DFT results

Calculations on Ca2ZnSnO5 (Cmc21, no. 36) with r²SCAN yield a highest polar longitudinal frequency of 694 cm-1.

Calculations on potassium thioarsenite (K3AsS3) (P213, no. 198) with r2SCAN+rVV10 and r2SCAN yield a mean longitudinal polar phonon of 22 meV.

Calculations on antiperovskite Ti3InN with r²SCAN yield a highest mode slope of 7.1 cm-1/GPa, a highest mode Gruneisen parameter of 1.87, a least Gruneisen parameter of modes from 50 cm-1 of 0.36 and a bulk modulus of 153 GPa.

Calculations on AgInCr4Se8 (F-43m, no. 216) with r2SCAN and HSE06 yield a largest shear thickness coupling k2 of 0.0 %, a largest clamped film e31f of 0.02 C/m² and a largest harvesting figure of 0 GPa.

Calculations on holes in YSc(AsO4)2 (I-4m2) with r2SCAN + spin-orbit coupling yield a Seebeck coefficient at 300 K (doping 1e+18 per cm³) of 708 μV/K, a Seebeck coefficient at 300 K (doping 1e+19 per cm³) of 510 μV/K, a Seebeck coefficient at 300 K (doping 1e+20 per cm³) of 316 μV/K and a Seebeck coefficient at 300 K (doping 1e+21 per cm³) of 155 μV/K.

Calculations on AgNbS3 (Cmcm, no. 63) with r²SCAN yield a vibrational free energy (50 K) of 40 meV/atom, a vibrational free energy (100 K) of 36 meV/atom, a vibrational free energy (200 K) of 20 meV/atom, a vibrational free energy (298 K) of -7 meV/atom, a vibrational free energy (600 K) of -129 meV/atom and a vibrational free energy (1000 K) of -349 meV/atom.

With HSE06, we obtain for Ba3Mo2O8 (C2) an electronic permittivity of 3.75, a refractive index of 1.94, a birefringence of 0.018, a reflectance below the gap of 0.102 and an electronic polarisability of 25.1 Å³ per formula unit.

Calculations on Ga3PSe3 (Pmn21, no. 31) (temp. 600 K) with r²SCAN yield a median speed (heat carriers along the worst direction) of 1.6 km/s and a median lifetime (heat carriers along the worst direction) of 21 ps.

With r2SCAN + spin-orbit coupling, we obtain for electrons in Sr2NbO3N (Cmcm) (remark: The undoped crystal's own electrons and holes change the coefficient by 10 μV/K or more up to 10¹⁸ per cm³ at 900 K, and the second set's often at heavier doping and lower temperature too. Those values hang on the gap, and on giving electrons and holes the same relaxation time. r2SCAN usually makes a gap too narrow. HSE06 gives these bands a gap of 1.52 eV) a Seebeck coefficient at 900 K (doping 1e+18 per cm³) of -512 μV/K, a Seebeck coefficient at 900 K (doping 1e+19 per cm³) of -375 μV/K and a Seebeck coefficient at 900 K (doping 1e+20 per cm³) of -179 μV/K.

Calculations on holes in Ca3Ga2P4 (C2/c) with r2SCAN + spin-orbit coupling yield a Seebeck coefficient at 600 K (doping 1e+18 per cm³) of 471 μV/K, a Seebeck coefficient at 600 K (doping 1e+19 per cm³) of 278 μV/K and a Seebeck coefficient at 600 K (doping 1e+20 per cm³) of 117 μV/K.

Calculations on the Ga(2p3/2) photoemission peak of BiGaO3 (Pcca, no. 54) with HSE06 yield a binding energy from the valence band top of 1112.54 eV.

With r²SCAN, we obtain for Cu2S (P43212) a mean phonon frequency (Cu) of 123 cm-1 and a mean phonon frequency (S) of 260 cm-1.

With r2SCAN+U, we obtain for angelellite (Fe4O3(AsO4)2) a rms displacement at 298 K (O, a) of 0.083 Å, a rms displacement at 298 K (O, b) of 0.081 Å and a rms displacement at 298 K (O, c) of 0.083 Å.

Calculations on TlPrTe2 (R-3m, no. 166) with r2SCAN+rVV10 yield a nearest neighbours (Pr–Te) of 3.20 Å and a nearest neighbours (Tl–Te) of 3.44 Å.

Calculations on Sb2TeS5 (Cmcm, no. 63) with r2SCAN+rVV10 yield a calculated least direct gap of 0.54 eV and a calculated band gap with spin-orbit coupling of 0.40 eV.

With r2SCAN+U, we obtain for Ruddlesden-Popper dicalcium manganate (I41/acd, no. 142) (temp. 300 K) a cubic forces at classical thermal displacements percent of harmonic of 13, a four phonon percent of heat carrying phonons scattering of 18 and a tunnelling percent of conductivity of 22.

Calculations on Er6Cu16Al7 (Fm-3m, no. 225) with r²SCAN yield a rms displacement along one axis at 298 K (Er) of 0.077 Å, a rms displacement along one axis at 298 K (Cu) of 0.085 Å and a rms displacement along one axis at 298 K (Al) of 0.079 Å.

With r2SCAN + spin-orbit coupling, we obtain for electrons as charge carriers in Ba3GeO5 (P-43m, no. 215) a Seebeck coefficient at 600 K (doping 1e+18 per cm³) of -471 μV/K, a Seebeck coefficient at 600 K (doping 1e+19 per cm³) of -277 μV/K and a Seebeck coefficient at 600 K (doping 1e+20 per cm³) of -108 μV/K.

With r²SCAN, we obtain for SrPtRuO6 (P312) (at 600 K) a frequency below which heat is carried in 100 nm grains (50%) of 67 cm-1 and a frequency below which heat is carried in 100 nm grains (90%) of 161 cm-1.

With r²SCAN, we obtain for orthorhombic zinc silicon nitride (remark: signs depend on the cell's orientation) an electrons' part of the Pockels coefficient (r13) of 0.17 pm/V, an electrons' part of the Pockels coefficient (r42) of 0.39 pm/V, an electrons' part of the Pockels coefficient (r23) of 0.40 pm/V, an electrons' part of the Pockels coefficient (r51) of 0.17 pm/V and an electrons' part of the Pockels coefficient (r33) of -0.42 pm/V.

Calculations on SrCaZnP2 (Cmc21, no. 36) (temp. 300 K) with r²SCAN yield a lattice thermal conductivity within one 100 nm grain (a) of 3.1 W/(m K), a lattice thermal conductivity within one 100 nm grain (b) of 0.79 W/(m K) and a lattice thermal conductivity within one 100 nm grain (c) of 1.4 W/(m K).

Calculations on RuGe4P4 (P1) with r²SCAN (remark: signs depend on the cell's orientation) yield a piezoelectric strain coefficient (d11) of 1.5 pC/N, a piezoelectric strain coefficient (d12) of 0.0 pC/N, a piezoelectric strain coefficient (d13) of -0.7 pC/N, a piezoelectric strain coefficient (d14) of 0.6 pC/N, a piezoelectric strain coefficient (d15) of 0.2 pC/N and a piezoelectric strain coefficient (d16) of -0.5 pC/N.

With r²SCAN, we obtain for AgH3C5O3S (P-1, no. 2) a static permittivity of 5.1.

With r²SCAN, we obtain for YAg(SO4)2 (P21/m, no. 11) a static permittivity of 7.9.

Calculations on mullite-type BiMn2O5 with r2SCAN+U and HSE06 yield an electronic permittivity of 6.48, an ionic permittivity of 19.0, a refractive index of 2.55, a birefringence of 0.287, a reflectance below the gap of 0.190 and an electronic polarisability of 14.4 Å³ per formula unit.

Calculations on NbOF3 (Aem2) (at 300 K) with r2SCAN+rVV10 yield a median speed (heat carriers along the best direction) of 3.0 km/s and a median lifetime (heat carriers along the best direction) of 1.4 ps.

With r²SCAN, we obtain for ScGeTaO6 (P42nm, no. 102) an elastic constant (C11) of 298 GPa, an elastic constant (C12) of 188 GPa, an elastic constant (C13) of 148 GPa, an elastic constant (C33) of 494 GPa, an elastic constant (C44) of 107 GPa and an elastic constant (C66) of 219 GPa.

Calculations on hole carriers in tungsten dinitride (WN2) (Fd-3m, no. 227) with HSE06 + spin-orbit coupling yield a Seebeck coefficient at 600 K (doping 1e+18 per cm³) of 689 μV/K, a Seebeck coefficient at 600 K (doping 1e+19 per cm³) of 491 μV/K, a Seebeck coefficient at 600 K (doping 1e+20 per cm³) of 293 μV/K and a Seebeck coefficient at 600 K (doping 1e+21 per cm³) of 101 μV/K.

With r2SCAN + spin-orbit coupling, we obtain for kesterite copper magnesium tin selenide (remark: The undoped crystal's own electrons and holes change the coefficient by 10 μV/K or more up to 10¹⁸ per cm³ at 300 K, up to 10¹⁹ at 600 K and up to 10²⁰ at 900 K, and the second set's often at heavier doping and lower temperature too. Those values, of which some even have their sign reversed, hang on the gap, and on giving electrons and holes the same relaxation time. r2SCAN usually makes a gap too narrow. HSE06 gives these bands a gap of 0.93 eV) a undoped Seebeck coefficient with scattering by density of states (300 K) of -353 μV/K, a undoped Seebeck coefficient with scattering by density of states (600 K) of -159 μV/K and a undoped Seebeck coefficient with scattering by density of states (900 K) of -103 μV/K.

Calculations on CaAl2SiO4(OH)4 (I41/a) with r²SCAN yield a rms displacement along one axis at 0 K (Ca) of 0.046 Å, a rms displacement along one axis at 0 K (Al) of 0.044 Å, a rms displacement along one axis at 0 K (H) of 0.138 Å, a rms displacement along one axis at 0 K (Si) of 0.040 Å and a rms displacement along one axis at 0 K (O) of 0.055 Å.

Calculations on GaGeO3 (P-31m) with r²SCAN yield a highest mode slope of 5.7 cm-1/GPa, a highest mode Gruneisen parameter of 0.95, a least Gruneisen parameter of modes from 50 cm-1 of -0.37 and a bulk modulus of 133 GPa.

Calculations on LaSn (Cmcm, no. 63) with r²SCAN yield a resistivity at 300 K of 60.0 μΩ cm.